{"compound": "Al₂SrO₄", "space_group": "P2₁/m", "method": "DFT-r2SCAN", "effective mass of electrons [m_0]": 1.19}
{"compound": "Pt₂MnMg", "space_group": "Pmmm", "method": "DFT-r2SCAN", "lattice parameter a [Å]": 3.516, "unit-cell edge length b [Å]": 4.153, "unit-cell edge length c [Å]": 4.154, "volumetric mass density [g/cm^3]": 12.85, "mean NN distance [Å]": 2.721, "shortest bond length from Mg to its first coordination sphere [Å]": 2.721}
{"compound": "InZnBa₂", "space_group": "P4/mmm", "method": "WC", "theoretical band gap Eg [eV]": 0.00}
{"compound": "PtTiS₂Se₂", "space_group": "P-3m1", "method": "rVV10", "remark": "without LO-TO splitting", "highest optical phonon frequency at Γ [cm⁻¹]": 318}
{"compound": "Ag₂SiS₃", "space_group": "Cc", "system": "-1% uniaxial strain along [010]", "method": "DFT-PBEsol", "mean atomic volume [Å^3/atom]": 20.4}
{"compound": "LiFeHf2O6", "space_group": "R3", "method": "DFT-PBEsol", "remark": "doubtful: two programs disagree under PBEsol", "ΔHf [eV/atom]": -2.65}
{"compound": "SnZrTe₄", "space_group": "P3m1", "method": "rVV10", "density of states N(E) averaged over approximately EF ± 0.2 eV [states/eV per atom]": 0.433, "G_VRH [GPa]": 8.38, "Young's modulus (Voigt–Reuss–Hill average) [GPa]": 22.83, "elastic constant C11 [GPa]": 57.33, "elastic constant C12 [GPa]": 28.04, "elastic constant C13 [GPa]": 16.25}
{"compound": "Cd3Hg3Se5Te", "space_group": "P3m1", "method": "PET-MAD-S 1.6 (machine-learned potential)", "elastic constant C44 [GPa]": 10.48, "ν_VRH": 0.367, "polycrystalline longitudinal elastic wave velocity vl [km s⁻¹]": 3.071, "transverse sound velocity vt of the polycrystalline aggregate [km s⁻¹]": 1.409, "Debye temperature (elastic) [K]": 151.6}
{"compound": "PtNbSi", "space_group": "P6₃mc", "method": "DFT-r2SCAN", "volumetric mass density [g/cm^3]": 11.26, "mean NN distance [Å]": 2.579, "lattice parameter a [Å]": 4.249, "unit-cell edge length c [Å]": 5.962, "⟨dNN⟩ (Nb site, 14-fold coordination) [Å]": 2.891}
{"compound": "ordered Mg₀.₇₅Zn₀.₂₅O", "space_group": "Pmmm", "system": "+2.4% biaxial strain in the (001) plane, other dimensions held", "method": "DFT-r2SCAN", "mean NN distance [Å]": 2.129, "shortest bond length from Mg to its first coordination sphere [Å]": 2.113, "longest center-to-vertex distance in the Mg coordination polyhedron [Å]": 2.158}
{"compound": "W₂Pd₂TiHf", "space_group": "Imm2", "method": "DFT-HSE06", "theoretical band gap Eg [eV]": 0.00}
{"compound": "Al₃CoTa₂", "space_group": "R-3m", "system": "+1% uniaxial strain along [11-20]", "method": "DFT-HSE06", "remark": "without LO-TO splitting", "highest optical phonon frequency at Γ [cm⁻¹]": 543}
{"compound": "Ga₂In₂S₅Se", "space_group": "C2", "method": "DFT-HSE06", "remark": "without LO-TO splitting", "highest optical phonon frequency at Γ [cm⁻¹]": 353}
{"compound": "Pt₂MoS₆", "space_group": "C2/m", "method": "r2SCAN+rVV10", "remark": "without LO-TO splitting", "highest optical phonon frequency at Γ [cm⁻¹]": 351}
{"compound": "AlPS₂Te₂", "space_group": "P1", "method": "DFT-PBEsol", "mean atomic volume [Å^3/atom]": 27.1}
{"compound": "OsNaKO₄", "space_group": "I-4", "method": "DFT-HSE06", "volumetric mass density [g/cm^3]": 3.741, "mean NN distance [Å]": 1.997, "lattice parameter a [Å]": 6.080, "unit-cell edge length c [Å]": 7.596, "⟨dNN⟩ (K site, 8-fold coordination) [Å]": 2.987}